First-principles data

With TASK, we obtain for the (001) surface of AcBr2I (Cmcm) (9.5 Å film) an electron affinity (EA) of 2.1 eV.